FeCoP [No. 62] was studied in r²SCAN, where its shear modulus equals 107 GPa and its Young's modulus equals 270 GPa.
LaMgSi [No. 139] was studied in r2SCAN+rVV10, where its shear modulus equals 43 GPa and its Young's modulus equals 103 GPa.
Within r2SCAN+rVV10, Nb3S5 [No. 1] is found to have a shear modulus of 66 GPa and a Young's modulus of 161 GPa.
Within r²SCAN, Ti7W(CO3)16 [No. 2] is found to have a shear modulus of 28 GPa and a Young's modulus of 68 GPa.